| compound | space group | system | functional | remark | result |
|---|---|---|---|---|---|
| self-trapped holes (a peroxide at charge +2) in amorphous In-Ga-Zn oxide (In:Ga:Zn = 3:1:1) | - | on atoms within a few Å of an O site at the top of the valence band, originally bonded to Zn at 1.93 Å, In at 2.15 Å, In at 2.22 Å, In at 2.26 Å | DD-PBE0 | a learned potential made the glass; not checked against measurements, and a related check on crystals missed; a single hole may be bound too weakly; one site in one model; includes a lasting rearrangement of the glass | (+2/+1) level's depth below the conduction band minimum 1.11 eV; (+1/0) level's depth below the conduction band minimum 2.37 eV; (+2/+1) level relative to the valence band maximum 2.01 eV; (+1/0) level relative to the valence band maximum 0.74 eV |
| monoclinic HfZrO₄ | Pc, no. 7 | Hf-site Cr, ordered alloy, lowest-energy configuration for each charge state | DD-r2SCAN | not checked against measurements | defect relaxation volume for q = 0 -2.9 Å^3 |